Simulation summary

HSE06 on r2SCAN+rVV10 geometries gives a free-standing (011) slab of polar orthorhombic (Pca21) Hf0.5Zr0.5O2 with 8 cation layers (polarization along c, alternating Hf and Zr planes, 1 O replaced by NH per 37 Å² cell on each surface) (remark: not checked against measurements; includes the effect of the field from its faces' net charge; it may have no barrier to the lower form; only metastable) an excess energy normalised to surface area, averaged over both sides, taking the crystal and free NH3 and H2O at 0 K as zero of 2.067 J/m² and an excess energy over the bulk monoclinic (P21/c) polymorph and free NH3 and H2O molecules at 0 K of 670.8 meV per cation.